Simulation summary

transition-state theory on PBEsol run on single W adatom on the Cu_0.75Cr_0.25 top layer of Cu(100) (remark: not checked against measurements; a lower route may have been missed; the adatom is metastable, as it's lower once it enters or rearranges the surface; functionals disagree on its spin; the added element's arrangement is assumed; the prefactor is assumed, and may be tenfold off) finished: atomic exchange rate per path, adatom with surface atom, at 25 °C = 14 s⁻¹, atomic exchange rate per path, adatom with surface atom, at 100 °C = 3800 s⁻¹, atomic exchange rate per path, adatom with surface atom, at 250 °C = 2.5e+06 s⁻¹, atomic exchange rate per path, adatom with surface atom, at 400 °C = 9.7e+07 s⁻¹
transition-state theory on PBEsol with r2SCAN+rVV10's prefactor run on individual Al adatom on Au(111) at +3% (tensile) in-plane biaxial strain (remark: not checked against measurements; the adatom is metastable, as it's lower once it enters or rearranges the surface; the prefactor is assumed, and may be tenfold off) finished: atomic exchange rate per path, adatom with surface atom, at 25 °C = 2.5e+10 s⁻¹, atomic exchange rate per path, adatom with surface atom, at 100 °C = 7.4e+10 s⁻¹, atomic exchange rate per path, adatom with surface atom, at 250 °C = 2.6e+11 s⁻¹
transition-state theory on r2SCAN+rVV10 with PBEsol's prefactor run on one adsorbed Mg atom on an Rh(110) substrate (remark: this method missed its lab check on barriers; the slab's magnetism may be an artefact; the prefactor is assumed, and may be tenfold off) finished: atomic exchange rate per path, adatom with surface atom, at 25 °C = 1.9 s⁻¹, atomic exchange rate per path, adatom with surface atom, at 100 °C = 530 s⁻¹, atomic exchange rate per path, adatom with surface atom, at 250 °C = 320000 s⁻¹, atomic exchange rate per path, adatom with surface atom, at 400 °C = 1.1e+07 s⁻¹
transition-state theory on r2SCAN+rVV10 with PBEsol's prefactor run on one adsorbed Al atom on an W(211) substrate (remark: this method missed its lab check on barriers; the program warned about an electronic state; the slab's magnetism may be an artefact; the prefactor is assumed, and may be tenfold off) finished: atomic exchange rate per path, adatom with surface atom, at 25 °C = 9.1e-29 s⁻¹, atomic exchange rate per path, adatom with surface atom, at 100 °C = 1.4e-20 s⁻¹, atomic exchange rate per path, adatom with surface atom, at 250 °C = 2.9e-11 s⁻¹, atomic exchange rate per path, adatom with surface atom, at 400 °C = 4.2e-06 s⁻¹
transition-state theory on RPBE with r2SCAN+rVV10's prefactor run on individual Mo adatom on Al(111) at +1.5% (tensile) in-plane biaxial strain (remark: not checked against measurements; functionals disagree on its spin; the prefactor is assumed, and may be tenfold off; only a scale, as the barrier is under 3 kT) finished: atomic exchange rate per path, adatom with surface atom, at 250 °C = 3.4e+11 s⁻¹, atomic exchange rate per path, adatom with surface atom, at 400 °C = 5.7e+11 s⁻¹
transition-state theory on r2SCAN+rVV10 run on a single W adatom on two layers of pseudomorphic Cu on Ru(0001) (remark: not checked against measurements; the adatom is metastable, as it's lower once it enters or rearranges the surface; it's partly embedded in the top layer; functionals disagree on its spin; the added element's arrangement is assumed; the prefactor is assumed, and may be tenfold off) finished: atomic exchange rate per path, adatom with surface atom, at 25 °C = 5.6e+09 s⁻¹, atomic exchange rate per path, adatom with surface atom, at 100 °C = 2.9e+10 s⁻¹, atomic exchange rate per path, adatom with surface atom, at 250 °C = 2e+11 s⁻¹, atomic exchange rate per path, adatom with surface atom, at 400 °C = 6.3e+11 s⁻¹